Simulation summary

Crystal & Case & Theory & Remark & Core-level Te 3d5/2 binding-energy shift (relative to Te bonded to 2 C in gaseous TeEt2) [eV] \\
\hline
gaseous diisopropyltellurium (Te(iPr)2) & Te atom (bonded to 2 C), molecule in vacuo & PBEsol ΔSCF on r²SCAN+rVV10 geometries & its lab check passed, but lacked some of these elements & -0.32 \\
gaseous bis(tert-butyl)tellurium (Te(tBu)2) & Te atom (bonded to 2 C), isolated molecule & RPBE ΔSCF on r²SCAN+rVV10 geometries & its lab check passed, but lacked some of these elements & -0.56 \\